DFT results

crystal & symmetry & system & method & remark & result \\
\hline
trigonal Sn2SiS2Se4 & P3m1, #156 & under an applied pressure of 2 GPa & optB88-vdW & - & calculated band gap Eg 0.2 eV \\
Ca2LaCu & P4mm & - & DFT-r2SCAN & - & mean atomic volume 32 Å³ per atom \\
trigonal Ba3P2O2Te6 & P-3m1, #164 & - & DFT-PBEsol & without LO-TO splitting & highest-frequency Γ mode without LO–TO splitting 1040 cm⁻¹ \\
hexagonal Hf4InC2Se & P-6m2, #187 & - & DFT-r2SCAN & - & density of electronic states g(E) within roughly 0.2 eV on either side of the Fermi level 0.167 states/eV per atom \\
tetragonal W2Pt3 & I4/mmm, #139 & at the lattice parameters of Cr2Pt3 & DFT-PBEsol & without LO-TO splitting & highest-frequency Γ mode without LO–TO splitting 248 cm⁻¹ \\
monoclinic Zn3BiI3 & Pm, #6 & - & DFT-r2SCAN & - & enthalpy of formation -0.5 eV per atom \\
Pd2InGa & P4/mmm & - & DFT (LDA) & - & enthalpy of formation -0.6 eV per atom \\
tetragonal CaLa2Ru & P4/mmm, #123 & - & DFT-HSE06 & - & mean atomic volume 33 Å³ per atom \\